Simulation summary

With vdW-DF-cx, we obtain for Ge2SiC (No. 8) (+4.5% uniaxial strain along [001]) an average DOS within approximately ±0.2 eV of the Fermi level of 0.108 states/eV per atom. With DFT (PBEsol), we obtain for Fe2O3 (No. 167) an average DOS within approximately ±0.2 eV of the Fermi level of 0.800 states/eV per atom, a spin polarization near EF of -97.97 % and a maximum atom-resolved spin moment of 0.932 μ_B. When it is measured, the ordered moment is 4.9 μB (α, for Fe). Calculations on RuNiSi4 (No. 166) (at 8 GPa) with SCAN yield an average DOS within approximately ±0.2 eV of the Fermi level of 0.294 states/eV per atom. With DFT (PBEsol), we obtain for HfW3N4 (No. 65) an average DOS within approximately ±0.2 eV of the Fermi level of 0.475 states/eV per atom.